Calculated properties

Calculations on a two-dimensional crystal of Ga2Mg2S2Se3 with r2SCAN+D3(BJ) yield an ionization energy of 5.1 eV.
With HISS, we obtain for a (010)-oriented surface of CdAg2SiSSe3 in Cm (12.2-Å-thick slab) an ionization energy of 6.6 eV.
Calculations on a (001)-oriented surface of HfY2O5 in Cmcm (16.1-Å-thick slab) with r²SCAN yield an ionization energy of 4.6 eV.
Calculations on the (010) surface of Sr2N2Cl in C2/c (4.1 Å film) with HSE yield an ionization energy of 1.8 eV.
With r²SCAN, we obtain for a sheet of CuB2C8N8 an ionization energy of 9.0 eV.
With LDA, we obtain for a (110)-oriented surface of LaOH in F-43m (6.0-Å-thick slab) an ionization energy of 4.4 eV.
Calculations on La substituting for Sc in a sheet of ScInS3 (1 in 4) with SCAN (remark: doubtful) yield an ionization energy of 6.7 eV.
Experiment gives SnO2 (P42/mnm) an ionisation energy of 7.9 eV (valence band maximum relative to vacuum). With HSE12, we obtain for a (101)-oriented surface of rutile SnO2 (5.3-Å-thick slab) an ionization energy of 8.8 eV.